First-principles data

HSE06@PBE gives GaAl2P3 [P3m1] (-0.5% biaxial strain in the (11-20) plane) a calculated band gap of 2.21 eV. PBEsol predicts that NaLiSbNbO6 [R3] has a calculated band gap of 2.59 eV. PBEsol gives Ga1 Ge1 Sb1 Te4 [No. 119] (in the unit cell of ScGeSbTe4) a calculated band gap of 0.00 eV. rSCAN gives Al5 B1 N3 Sb3 [No. 8] (under 3 GPa pressure) a calculated band gap of 0.00 eV.